Simulation summary

Q: What does r2SCAN give for the 193Ir Mössbauer parameters of IrAuB [Fddd, #70]?
A: The δ(Ir) relative to metallic Ir is -0.22 mm/s.

Q: What does r2SCAN give for the 193Ir Mössbauer spectrum of CrRuIr2 [P4/mmm]?
A: The δ(Ir) relative to metallic Ir is 1.00 mm/s.

Q: What does r2SCAN give for the 193Ir Mössbauer parameters of IrZn [C2/m, #12]?
A: The δ(Ir) relative to metallic Ir is -0.21 mm/s.

Q: What does r2SCAN give for the 193Ir Mössbauer spectrum of Ag6IrF12 [R-3]?
A: The δ(Ir) relative to metallic Ir is -1.76 mm/s.

Task: estimate the r2SCAN+rVV10 result for the 193Ir Mössbauer parameters of La3IrS2 [I4/mmm, #139].
Answer: δ(Ir) relative to metallic Ir 3.68 mm/s

Q: What does r2SCAN+rVV10 give for the 193Ir Mössbauer parameters of Ba6IrAu [C2/m, #12]?
A: The δ(Ir) relative to metallic Ir is 3.18 mm/s.

Q: What does r2SCAN give for the 193Ir Mössbauer parameters of Ca2Ni3IrSn4 [P-4m2, #115]?
A: The δ(Ir) relative to metallic Ir is -0.24 mm/s.

Q: What does r2SCAN give for the 193Ir Mössbauer parameters of La2IrAgAu [P4/nmm, #129]?
A: The δ(Ir) relative to metallic Ir is 3.51 mm/s.

Task: estimate the r2SCAN result for the 193Ir Mössbauer parameters of Y3IrPd2Al3 [P-62m, #189].
Answer: δ(Ir) relative to metallic Ir 1.20 mm/s

Q: What does r2SCAN give for the 193Ir Mössbauer parameters of Er3Ir4Ge13 [Pm-3n, #223]?
A: The δ(Ir) relative to metallic Ir is -0.05 mm/s.

Q: What does r2SCAN give for the 193Ir Mössbauer parameters of IrAl6Si2 [P-62m, #189]?
A: The δ(Ir) relative to metallic Ir is 1.11 mm/s.

Task: estimate the r2SCAN result for the 193Ir Mössbauer spectrum of Ir2Ga9 [P21/c].
Answer: δ(Ir) relative to metallic Ir -0.23 mm/s

Q: What does r2SCAN give for the 193Ir Mössbauer parameters of LaTiIr2Zn [I-4m2, #119]?
A: The δ(Ir) relative to metallic Ir is 2.18 mm/s.

Q: What does r2SCAN give for the 193Ir Mössbauer parameters of BiRhIrO6 [P42nm, #102]?
A: The δ(Ir) relative to metallic Ir is -0.62 mm/s.

Q: What does r2SCAN give for the 193Ir Mössbauer spectrum of IrCu4Zn [Cmmm]?
A: The δ(Ir) relative to metallic Ir is -0.68 mm/s.

Task: estimate the r2SCAN result for the 193Ir Mössbauer parameters of SrCuIrO5 [C2/c, #15].
Answer: δ(Ir) relative to metallic Ir 0.63 mm/s

Q: What does r2SCAN give for the 193Ir Mössbauer parameters of RuIrF6 [P312, #149]?
A: The δ(Ir) relative to metallic Ir is -3.19 mm/s.

Q: What does r2SCAN give for the 193Ir Mössbauer parameters of Ti3Ir2Si3 [Cmcm, #63]?
A: The δ(Ir) relative to metallic Ir is 0.51 mm/s.

Task: estimate the r2SCAN result for the 193Ir Mössbauer parameters of TiIrPdAl [F-43m, #216].
Answer: δ(Ir) relative to metallic Ir 1.15 mm/s and nuclear quadrupole splitting of Ir 0.00 mm/s

Task: estimate the r2SCAN result for the 193Ir Mössbauer parameters of LaRhIrO6 [P-31c, #163].
Answer: δ(Ir) relative to metallic Ir 0.23 mm/s

Q: What does r2SCAN give for the 193Ir Mössbauer parameters of RuIrZn [I4mm, #107]?
A: The δ(Ir) relative to metallic Ir is 0.47 mm/s.

Task: estimate the r2SCAN result for the 193Ir Mössbauer spectrum of Y2IrAu3Al4 [P-4m2].
Answer: δ(Ir) relative to metallic Ir 0.17 mm/s

Task: estimate the r2SCAN result for the 193Ir Mössbauer parameters of Mg6IrIn2 [Immm, #71].
Answer: δ(Ir) relative to metallic Ir 0.10 mm/s

Task: estimate the r2SCAN result for the 193Ir Mössbauer spectrum of Mg2IrPt [P4/mmm].
Answer: δ(Ir) relative to metallic Ir -0.46 mm/s

Q: What does r2SCAN+rVV10 give for the 193Ir Mössbauer spectrum of C14H15F6IrO [P-1]?
A: The δ(Ir) relative to metallic Ir is 0.77 mm/s.

Task: estimate the r2SCAN result for the 193Ir Mössbauer spectrum of Sc4IrPd2 [R-3m].
Answer: δ(Ir) relative to metallic Ir 1.81 mm/s

Q: What does r2SCAN give for the 193Ir Mössbauer parameters of Y3Mg2Ir2PdZn [Amm2, #38]?
A: The δ(Ir) relative to metallic Ir is 2.14 mm/s.

Task: estimate the r2SCAN result for the 193Ir Mössbauer parameters of Zr2Ir3Al [P63/mmc, #194].
Answer: δ(Ir) relative to metallic Ir 0.79 mm/s

Task: estimate the r2SCAN result for the 193Ir Mössbauer parameters of NiIrSn2 [P-3m1, #164].
Answer: δ(Ir) relative to metallic Ir 0.14 mm/s

Task: estimate the r2SCAN result for the 193Ir Mössbauer parameters of Li2TiIr2ZnGa2 [P-4m2, #115].
Answer: δ(Ir) relative to metallic Ir 0.95 mm/s

Task: estimate the r2SCAN result for the 193Ir Mössbauer parameters of YCoIrSi2 [I-4m2, #119].
Answer: δ(Ir) relative to metallic Ir 0.52 mm/s

Q: What does r2SCAN give for the 193Ir Mössbauer parameters of Ca2Co2Rh2IrB4 [Fmmm, #69]?
A: The δ(Ir) relative to metallic Ir is 0.91 mm/s.